Simulation summary

DFT (r2SCAN) gives one Cl atom captured by the Mo monovacancy in MoP [P-6m2] (2 Mo and 6 P around the chlorine atom) a Cl Bader charge of -0.55 e and a QTAIM atomic basin volume of Cl of 14.6 Å^3.

DFT (r2SCAN) predicts that an additional Cl atom in a-Ru80P20 (one periodic cell, energetically preferred site, d(Ru) = 2.34, 2.37, 2.40, 2.54, 2.62, 2.98 Å) (remark: a most stable site has a host atom moved to another place, and a lower one may have been missed; a learned potential made the glass) has a net Bader charge of the chlorine atom of -0.50 e, a rough estimate of the partial volume of chlorine of 16.1 Å^3 and a maximum host-atom displacement (P atom) of 2.34 Å.

r2SCAN on r2SCAN+rVV10 geometries predicts that a Cl atom (bonded to Ta) of intact adsorbed TaCl5 on clean GaN(10-10) slab (adsorbed at a surface density of 1.01 × 10¹⁴ per cm²) (remark: partly dissociated, with a bond stretched by over 18%) has a Cl Bader charge (ground state) of -0.52 e, a Bader charge of Cl with the core hole (hole charge included) of 0.10 e and an increase in the adsorbate's Bader electron population with the core hole (an overestimate of the charge transfer) of 0.41.

r2SCAN on r2SCAN+rVV10 geometries gives a Cl atom (bonded to Hf of the surface) of reacted GeCl4 (split into Cl3Ge (on O) and Cl (on Hf)) on am-HfO2 with a surface OH concentration of 6.7 per nm² (adsorbed at a surface density of 0.84 × 10¹⁴ per cm²) (remark: one small patch, and a learned potential made the glass; other products may be lower) a Cl Bader charge (ground state) of -0.71 e, a Bader charge of Cl with the core hole (hole charge included) of 0.04 e and an increase in the adsorbate's Bader electron population with the core hole (an overestimate of the charge transfer) of 0.19.

r2SCAN on r2SCAN+rVV10 geometries predicts that a Cl atom (in Cl4Si2; bonded to Si; one of 3 alike) of reacted Si2Cl6 (split into Cl4Si2 (on Cu and O) and 2 × Cl (on Cu)) on clean Cu2O(111) slab (adsorbed at a surface density of 0.81 × 10¹⁴ per cm²) (remark: another termination may be more stable; the surface is metastable, as it has a lower form; other products may be lower) has a Cl Bader charge (ground state) of -0.73 e, a Bader charge of Cl with the core hole (hole charge included) of 0.01 e, an increase in the adsorbate's Bader electron population with the core hole (an overestimate of the charge transfer) of 0.25 and a CLS_max − CLS_min for Cl 2p3/2 over like atoms (initial state) of 0.29 eV.

DFT (r2SCAN) predicts that diffusion of interstitial Cl in Ta2C [P-3m1] (Cl displacing C from its lattice site at rest, top saddle point for migration within (001), 4 Ta + 1 C neighbours of Cl) has a Cl Bader charge of -1.06 e and a QTAIM atomic basin volume of Cl of 14.1 Å^3.

r2SCAN on r2SCAN+rVV10 geometries predicts that a Cl atom (bonded to Ta of the surface) of reacted SiH3Cl (split into SiH2 (on N and Ta), H (on Ta) and Cl (on Ta)) on clean c-TaN(100) with a distorted structure (adsorbed at a surface density of 0.65 × 10¹⁴ per cm²) (remark: the thin slab distorts; the surface is metastable, as it has a lower form; other products may be lower) has a Cl Bader charge (ground state) of -0.66 e, a Bader charge of Cl with the core hole (hole charge included) of -0.01 e and an increase in the adsorbate's Bader electron population with the core hole (an overestimate of the charge transfer) of 0.42.

r2SCAN on r2SCAN+rVV10 geometries gives a surface Cl atom (bonded to Mo of the adsorbate; 0.8 Å below the adsorbate-free surface's top heavy atom) beside reacted MoO2Cl2 (turned into Cl3MoO2 (with Cl from the slab, on Si)) on Si0.5Ge0.5(100)-(2×1):Cl with one Cl per dimer atom (adsorbed at a surface density of 0.82 × 10¹⁴ per cm²) (remark: one random arrangement of the alloy; other products may be lower; less sure, as electrons probably drifted into a level that the hole pulls down) a Bader charge of Cl with the core hole (hole charge included) of 0.01 e.

r2SCAN on r2SCAN+rVV10 geometries predicts that a Cl atom (bonded to Ta; one of 5 alike) of intact adsorbed TaCl5 on Si(100)-(2×1), with one NH2 and one H on each dimer, and every NH2 on the same side of the row (coverage 0.85 per nm²) has a Cl Bader charge (ground state) of -0.55 e and a CLS_max − CLS_min for Cl 2p3/2 over like atoms (initial state) of 0.31 eV.

DFT (r2SCAN) predicts that an additional Cl atom in a-Mo2C (in one cell, at the highest saddle of the easiest endless path, with nearby atoms Mo 2.34, Mo 2.39, Mo 2.39, Mo 2.53, C 2.64, Mo 2.87 Å away) (remark: a learned potential made the glass) has a net Bader charge of the chlorine atom of -0.72 e, a rough estimate of the partial volume of chlorine of 17.1 Å^3 and a maximum host-atom displacement (Mo atom) of 1.50 Å.

r2SCAN on r2SCAN+rVV10 geometries predicts that a Cl atom (in Cl4Mo; bonded to Mo, and to Pd of the surface; one of 4 alike) of the adsorbed product of the step MoCl5 → MoCl4* + Cl* on bare Pd(111) surface (adsorbed at a surface density of 0.95 × 10¹⁴ per cm²) (remark: may be in another magnetic state; the product may have lower forms; may include a change of magnetic state) has a Bader charge of Cl with the core hole (hole charge included) of -0.01 e and an increase in the adsorbate's Bader electron population with the core hole (an overestimate of the charge transfer) of 0.74.

r2SCAN on r2SCAN+rVV10 geometries predicts that a Cl atom (bonded to W, and to Co and Si of the surface) of intact adsorbed WOCl4 on uncovered (111) face of CoSi2 with a terminal silicon–cobalt–silicon trilayer (adsorbed at a surface density of 0.91 × 10¹⁴ per cm²) (remark: partly dissociated, with a bond stretched by over 18%; at best metastable, as a reacted form is lower) has a Cl Bader charge (ground state) of -0.58 e, a Bader charge of Cl with the core hole (hole charge included) of -0.05 e and an increase in the adsorbate's Bader electron population with the core hole (an overestimate of the charge transfer) of 0.59.

r2SCAN on r2SCAN+rVV10 geometries gives a Cl atom (in Cl4W; bonded to W, and to Co of the surface; one of 3 alike) of the adsorbed product of the step WCl5 → WCl4* + Cl* on bare Co(0001) (coverage 1.19 per nm²) (remark: the program warned about the relaxation's electronic state; the product may have lower forms) a Cl Bader charge (ground state) of -0.55 e, a Bader charge of Cl with the core hole (hole charge included) of -0.02 e, an increase in the adsorbate's Bader electron population with the core hole (an overestimate of the charge transfer) of 0.72 and a CLS_max − CLS_min for Cl 2p3/2 over like atoms (initial state) of 0.27 eV.